DFT results

When a neutral missing Fe atom (VFe) in FeYSi in P4/nmm (simulation box of 24 atoms) is calculated with vdW-DF3-opt1, the density of states N(E) averaged over approximately E$_{F}$ ± 0.4 eV is 0.932 states/eV per atom. When Ir$_{8}$SeO$_{15}$ in R3 is calculated with r2SCAN+D3(BJ), the density of states N(E) averaged over approximately E$_{F}$ ± 0.4 eV is 0.565 states/eV per atom. When gamma′-Co$_{3}$Ta is calculated with DFT (LDA), the density of states N(E) averaged over approximately E$_{F}$ ± 0.4 eV is 1.118 states/eV per atom. We ran HSE12s on a neutral missing Al atom (VAl) (site 2 of 3) in Al$_{4}$AgPt$_{3}$Sr$_{2}$ in P-4m2 (simulation box of 30 atoms) and found that its density of states N(E) averaged over approximately E$_{F}$ ± 0.4 eV is 0.430 states/eV per atom. When Rh$_{5}$Cr in Cm is calculated with DFT (PBEsol), the density of states N(E) averaged over approximately E$_{F}$ ± 0.4 eV is 1.211 states/eV per atom. When a neutral missing Pd atom (VPd) in AgPd$_{3}$Ca$_{2}$ in R-3m (simulation box of 24 atoms) is calculated with DFT (PBEsol), the density of states N(E) averaged over approximately E$_{F}$ ± 0.4 eV is 0.420 states/eV per atom. We ran hybrid DFT (HSE06) on MoSi$_{3}$C$_{4}$ in Pmm2 and found that its density of states N(E) averaged over approximately E$_{F}$ ± 0.4 eV is 0.174 states/eV per atom, its Hill-averaged shear modulus G$_{H}$ is 127.9 GPa, its modulus of elasticity (Hill average) is 323.4 GPa and its Poisson's ratio from the Hill-averaged bulk and shear moduli is 0.264. When neutral antisite Se on the Te sublattice (SeTe) (site 1 of 2) in Hf$_{4}$SSe$_{5}$Te$_{2}$ in P3m1 (simulation box of 36 atoms) is calculated with r2SCAN+D3(BJ), the density of states N(E) averaged over approximately E$_{F}$ ± 0.4 eV is 0.143 states/eV per atom. When In$_{4}$Mg$_{7}$Ca$_{3}$ in P-1 is calculated with r2SCAN+D3(BJ)+SOC, the density of states N(E) averaged over approximately E$_{F}$ ± 0.4 eV is 0.436 states/eV per atom. When a neutral missing Ag atom (VAg) (site 1 of 3) in AlAg$_{5}$ in Cmmm (simulation box of 36 atoms) is calculated with DFT (PBEsol) (remark: doubtful), the density of states N(E) averaged over approximately E$_{F}$ ± 0.4 eV is 0.307 states/eV per atom. We ran DFT (PBEsol) on a Cr-for-Ni substitution (CrNi) (4-fold site) in trinickel tetrasulfide in I4$_{1}$/amd (1 in every 12 substituted) and found that its density of states N(E) averaged over approximately E$_{F}$ ± 0.4 eV is 0.613 states/eV per atom. We ran DFT (PBEsol) on a N-for-C substitution (NC) (next to 6 Ta) in NbTaC$_{2}$ in R-3m (dopant: N, 25%) and found that its density of states N(E) averaged over approximately E$_{F}$ ± 0.4 eV is 0.340 states/eV per atom.